First-principles data

At the HSE06@PBE level, a sheet of HfSSe (P3m1) (2 layers) shows an electron affinity of 4.67 eV.

At the DFT (PBEsol) level, neutral antisite germanium on the silicon sublattice (Ge(Si)) in ordered Si0.5Ge0.5 (P6_3/mmc) (32-atom cell, Ge-rich) shows a formation energy of 0.07 eV.

At the PET-OMAD-S+D3(BJ) (machine-learned potential) level, InGa3TeSeS2 (P3m1) shows a volume of 23.7 Å³ per atom.

According to PBE+D3(BJ), RbKSeBr3Cl3 (R3m) (remark: doubtful) has a hole mass (harmonic mean over directions) of 1.363 m_e.

At the DFT (PBE) level, neutral antisite lithium on the niobium sublattice (Li(Nb)) (site 2 of 2) in NaLiNb2O6 (R3) (40-atom cell, from the pure elements) shows a formation energy of 12.29 eV.

At the SCAN level, SnSi2(100) surface (I-4m2) (6.2 Å film, hydrogen-capped) shows an electron affinity of 3.61 eV.

At the HSE06@PBE level, the (100) surface plane of argutite (germanium oxide) (8.9 Å film) shows an electron affinity of 6.00 eV.

At the DFT-LDA level, the (010) surface of beta-Ag2Te (P21/c) (4.4 Å film) (remark: doubtful: it includes the strain energy of another functional's geometry) shows a surface energy of 0.46 J/m².